Simulation summary

When TaCoNiAl in F-43m (1 + 1 superlattice) is calculated with DFT-LDA, the bulk modulus is 232 GPa.

We ran optB88-vdW on AlCuV in P4/nmm, tetragonal and found that its density of states within about 0.4 eV of the Fermi level is 0.582 states/eV per atom.